Within LAK on r²SCAN geometries, an O atom (of a hydroxyl; neighbours Zn at 1.89 Å (which has 4 O), Zn at 2.13 Å (6 O); H at 0.967 Å; 0.97 Å from the defect) at interstitial H (charge -1; as a hydroxyl; nearest metals Ga at 2.3 Å, Zn at 2.3 Å, Zn at 2.4 Å, Zn at 2.6 Å and Zn at 2.7 Å) in a-Ga-Zn-O (cation ratio Ga:Zn = 1:2) (remark: such values missed their lab check; a learned potential made the glass; metals trap two of the electrons, and in HSE06 such forms are almost never as stable as charge +1; includes a lasting rearrangement of the glass) is found to have a quadrupole coupling C_Q of ¹⁷O of -6.29 MHz and a field-gradient asymmetry η of 0.67.
An O atom (bonded to 1 In, 2 Ga and 1 Zn; to 2 Ga and 1 Zn without the defect; 3.90 Å from the defect) at interstitial H (charge -1; as a hydroxyl; nearest metals In at 2.6 Å, Zn at 2.6 Å, Ga at 3.0 Å, Ga at 3.0 Å and Ga at 3.1 Å) in low-density a-InGaZnO4 model with ρ = 5.24 g·cm⁻³ was studied in HSE06 on r²SCAN geometries (remark: such values missed their lab check; a learned potential made the glass; metals trap two of the electrons, and in HSE06 such forms are almost never as stable as charge +1), where its quadrupole coupling C_Q of ¹⁷O equals 3.90 MHz.
An O atom (bonded to 1 In, 1 Ga and 2 Zn; 3.38 Å from the defect) at interstitial H (charge -1; as a hydroxyl; nearest metals In at 2.4 Å, In at 2.5 Å, Ga at 2.6 Å, Zn at 2.7 Å and Zn at 2.8 Å) in a-InGaZnO (In:Ga:Zn = 3:1:2) was studied in r2SCAN (remark: such values missed their lab check; a learned potential made the glass; metals trap two of the electrons, and in HSE06 such forms are almost never as stable as charge +1), where its quadrupole coupling C_Q of ¹⁷O equals 2.96 MHz and its field-gradient asymmetry η equals 0.35.
Within LAK on r²SCAN geometries, an O atom (neighbours Ga at 1.87 Å (which has 5 O), In at 2.10 Å (6 O), In at 2.10 Å (5 O); 2.39 Å from the defect) at an O vacancy (charge +2; the missing O was bonded to 3 In and 1 Zn; nearest metals In at 2.4 Å, In at 2.4 Å, In at 2.5 Å, Zn at 2.5 Å and Zn at 3.2 Å) in a-InGaZnO (In:Ga:Zn = 4:1:1) (remark: such values missed their lab check; a learned potential made the glass; the sign means little, as η is near 1) is found to have a quadrupole coupling C_Q of ¹⁷O of 4.15 MHz and a field-gradient asymmetry η of 0.93.
Within r2SCAN, an O atom (bonded to 2 In and 2 Zn at 2.01 to 2.22 Å) in a-InGaZnO (In:Ga:Zn = 5:1:6) (pristine, quenched model 2) (remark: such values missed their lab check; a learned potential made the glass) is found to have a quadrupole coupling C_Q of ¹⁷O of -2.23 MHz and a field-gradient asymmetry η of 0.10.
An O atom (bonded to 1 In and 2 Zn; 3.84 Å from the defect) at interstitial H (charge -1; as a hydroxyl; nearest metals Zn at 2.5 Å, Zn at 2.6 Å, Zn at 2.7 Å, In at 2.8 Å and Zn at 3.0 Å) in a-In-Zn-O (cation ratio In:Zn = 1:1) was studied in LAK on r²SCAN geometries (remark: such values missed their lab check; a learned potential made the glass; it may ionize in a larger cell; metals trap two of the electrons, and in HSE06 such forms are almost never as stable as charge +1; includes a lasting rearrangement of the glass), where its quadrupole coupling C_Q of ¹⁷O equals 2.88 MHz.
Within HSE06 on r²SCAN geometries, an O atom (neighbours Ga at 1.92 Å (which has 6 O), In at 2.01 Å (5 O), In at 2.28 Å (6 O); 2.87 Å from the defect) at an O vacancy holding one H (charge +1; as H on metal; the missing O was bonded to 1 In, 1 Ga and 2 Zn; nearest metals Zn at 1.9 Å, Zn at 1.9 Å, In at 2.3 Å, Ga at 2.9 Å and Ga at 3.6 Å) in a-InGaZnO (In:Ga:Zn = 1:1:2) (remark: such values missed their lab check; a learned potential made the glass) is found to have a quadrupole coupling C_Q of ¹⁷O of -5.32 MHz and a field-gradient asymmetry η of 0.85.
Within LAK on r²SCAN geometries, an O atom (bonded to 4 Zn; 3.91 Å from the defect) at interstitial H (charge +1; as a hydroxyl; nearest metals Zn at 2.4 Å, Zn at 2.4 Å, Zn at 2.5 Å, Zn at 2.9 Å and Zn at 2.9 Å) in amorphous In-Zn oxide (In:Zn = 1:3) (remark: such values missed their lab check; a learned potential made the glass) is found to have a quadrupole coupling C_Q of ¹⁷O of 2.11 MHz.